According to DFT (r2SCAN), the Zr4Cd2O (100) surface [C2/m] has a work function of 4.0 eV.
According to DFT (PBEsol), the Y4CdS2 (023) surface [Cmcm] has a work function of 3.1 eV.
According to r²SCAN+rVV10, the CuAu6Al2 (010) surface [Fmmm] has a work function of 4.8 eV.
According to DFT (r2SCAN), the LaPd2GaSi (111) surface [P4/nmm] has a work function of 3.8 eV.